Task: estimate the r²SCAN+SOC result for holes in Al3InSb4 (space group P-43m) (remark: The undoped crystal's own electrons and holes change the coefficient by 10 μV/K or more up to 10¹⁸ per cm³ at 900 K, and the second set's often at heavier doping and lower temperature too. Those values hang on the gap, and on giving electrons and holes the same relaxation time. r2SCAN usually makes a gap too narrow. HSE06 gives these bands a gap of 1.27 eV).
Answer: largest ratio of power factor to scattering time at 900 K with a thermopower of at least 100 μV/K in magnitude 36 ×10¹⁰ W/(m K² s)

Q: What does r²SCAN+U give for Mg2FeO4 (space group Cmmm)?
A: The Fe–O nearest-neighbor distance is 1.86 angstrom and the Mg–O nearest-neighbor distance is 2.06 angstrom.

Q: What does r²SCAN+U give for Sc2MnTeO8 (space group Cmmm)?
A: The rms displacement u_rms of Te along [100] at T = 298 K is 0.050 angstrom, the b-axis RMS displacement of Te at 298 K is 0.056 angstrom, the 298 K rms displacement ⟨u_c²⟩^(1/2) of tellurium atoms is 0.046 angstrom, the rms displacement u_rms of O along [100] at T = 298 K is 0.075 angstrom, the b-axis RMS displacement of O at 298 K is 0.081 angstrom and the 298 K rms displacement ⟨u_c²⟩^(1/2) of oxygen atoms is 0.065 angstrom.

Task: estimate the r²SCAN and r²SCAN+rVV10 result for YbI2 (space group P-3m1).
Answer: highest longitudinal-optic (LO) polar mode frequency 134 cm⁻¹

Q: What does r²SCAN+U give for Ni5O8 (space group R-3m)?
A: The √⟨u²⟩ per Cartesian component for Ni at 0 K is 0.035 angstrom and the √⟨u²⟩ per Cartesian component for O at 0 K is 0.049 angstrom.

Task: estimate the r²SCAN+rVV10 result for In3Bi3Se8 (space group R-3m) (remark: without LO-TO splitting).
Answer: highest phonon wavenumber at q = 0 (without LO–TO splitting) 189 cm⁻¹

Q: What does r²SCAN+rVV10 give for Bi4PbTe7 (space group P-3m1) (at 300 K)?
A: The median v_g of heat-carrying phonons along the direction of lowest κ is 0.81 km s⁻¹ and the median τ of heat-carrying phonons along the direction of lowest κ is 52 ps.

Q: What does r²SCAN give for AlZnAgF6 (space group P-31c)?
A: The conduction-band Fröhlich electron–phonon coupling constant is 3.98, the electron polaron binding energy E_p is 178 meV, the electron polaron effective mass is 1.4 m_e and the mean longitudinal optical phonon energy is 42 meV.